Simulation summary

| crystal | system | functional | remark | transition-state energy relative to that on the clean surface, both referenced to the gas phase [eV] |
|---|---|---|---|---|
| reaction Cu(iPr-amd)* → Cu(CH3CH(CH2)NC(CH3)NCH(CH3)CH3)* + H* on Al-terminated θ-CuAl2(001) precovered with 21.9 Cu per nm² | 1.83 nm² cell, iPr-amd: N,N'-diisopropylacetamidinate | rev-vdW-DF2 | this method missed its lab check on clean surfaces' barriers; the surface itself rearranges; counts from the reactant's rearranged layer; the top may be too high, as its layer is in a higher form than the reactant's; the layer is metastable; the clean surface was searched harder than the layer | -0.30 |
| decomposition of adsorbed Si₃H₈ to adsorbed SiH₃SiH₂SiH₂ and adsorbed H on silicon-terminated CoSi₂(111) with 16.1 preadsorbed silicon atoms per square nanometer | simulation cell of 1.12 nm² in the surface plane | optB88-vdW//rev-vdW-DF2 | the same calculation in rev-vdW-DF2 missed its lab check on clean surfaces' barriers; the clean surface's value is doubtful | 0.32 |
| reaction Rh(EtCp)(chd)* → Rh(cyclo[C(CHCH3)CHCHCHCH])(chd)* + H* on Rh(111) precovered with 10.2 H per nm² | 1.57 nm² cell, chd: 1,3-cyclohexadiene | RPBE//rev-vdW-DF2 | - | 0.27 |
| reaction SiCl* + H* → HCl* + Si* on Co/Si-terminated CoSi(100) precovered with 16.2 Si per nm² | simulation cell of 1.17 nm² in the surface plane | rev-vdW-DF2 | this method missed its lab check on clean surfaces' barriers; the barrier may be far too high, as the path may not begin at the reactant's lowest pose; the surface itself rearranges; the layer rearranges into a lower form than its reference; the layer is metastable; it binds differently on the clean surface | 0.37 |
| reaction N2H4* → 2 NH2* on Ir(111) precovered with 1.2 (MeCp) per nm² | simulation cell of 1.61 nm² in the surface plane | rev-vdW-DF2 | this method missed its lab check on clean surfaces' barriers; the clean surface's cell may differ in width | 0.36 |
| reaction Ru(chd)* → Ru* + chd* on Ru(0001) precovered with 1.9 C6H6 per nm² | 1.59 nm² cell, chd: 1,3-cyclohexadiene | rev-vdW-DF2 | this method missed its lab check on clean surfaces' barriers; the saddle is mainly another motion than the bond's breaking; the clean surface's cell may differ in width | 2.21 |
| reaction MoH2Cp2* + O* → MoH2(cyclo[CCHCHCHCH])(Cp)* + OH* on Mo(110) precovered with 6.8 O per nm² | simulation cell of 1.75 nm² in the surface plane | optB88-vdW//rev-vdW-DF2 | the same calculation in rev-vdW-DF2 missed its lab check on clean surfaces' barriers | 1.08 |
| reaction Ni(acac)2* → Ni(CH3C(O)CC(CH3)O)(acac)* + H* on Al/Ni-terminated NiAl(110) precovered with 7.3 CH3 per nm² | 1.64 nm² cell, acac: acetylacetonate | r2SCAN+rVV10//rev-vdW-DF2 | the same calculation in rev-vdW-DF2 missed its lab check on clean surfaces' barriers; it binds differently on the clean surface | 1.15 |
| the reaction SiH4* → SiH3* + H* on Si-terminated C54-TiSi2(111) precovered with 17.6 Ti per nm² | 1.36 nm² cell | rev-vdW-DF2 | this method missed its lab check on clean surfaces' barriers; the program warned about an electronic state; the saddle is mainly another motion than the bond's breaking; the clean surface's value is doubtful; it binds differently on the clean surface | -0.12 |
| dissociation of adsorbed MoOCl₄ into adsorbed MoOCl₃ and Cl on O-covered, Si-terminated tetragonal MoSi₂(112) (12.1 O nm⁻²) | simulation cell of 1.24 nm² in the surface plane | optB88-vdW//rev-vdW-DF2 | the same calculation in rev-vdW-DF2 missed its lab check on clean surfaces' barriers; the layer has a lower arrangement that the search missed; the surface itself rearranges; may include a further rebuilding of the surface; it binds differently on the clean surface; the top lies below the separated reactants or products | 0.83 |
| reaction cyclo[CCCHCHCH]* → CHCHCHCC* on Al-terminated RuAl(100) precovered with 5.6 Cl per nm² | simulation cell of 1.07 nm² in the surface plane | r2SCAN+rVV10//rev-vdW-DF2 | the same calculation in rev-vdW-DF2 missed its lab check on clean surfaces' barriers; the search may have missed a lower arrangement of the layer | 0.35 |
| reaction NiCp2* → Ni(Cp)* + (Cp)* on Ni/Si-terminated NiSi(111) precovered with 1.9 (Cp) per nm² | simulation cell of 1.54 nm² in the surface plane | r2SCAN+rVV10//rev-vdW-DF2 | the same calculation in rev-vdW-DF2 missed its lab check on clean surfaces' barriers; DFT didn't follow the whole path; the clean surface's value is doubtful | 0.08 |
| the reaction SiH3N(CH3)2* → N(CH3)2* + SiH3* on Si-terminated IrSi(011) (axes b < a < c) precovered with 3.8 PF3 per nm² | 1.57 nm² cell | optB88-vdW//rev-vdW-DF2 | the same calculation in rev-vdW-DF2 missed its lab check on clean surfaces' barriers; only an estimate, as no saddle converged; the clean surface's value is doubtful; it binds differently on the clean surface | 1.76 |
| the reaction Ir(CH2CHCH2)3* → Ir(CH2CHCH2)2(CH2CHCH)* + H* on Al/Ir-terminated IrAl(110) precovered with 2.8 CH2CHCH2 per nm² | 1.79 nm² cell | rev-vdW-DF2 | this method missed its lab check on clean surfaces' barriers; the clean surface was searched harder than the layer; it binds differently on the clean surface | 0.27 |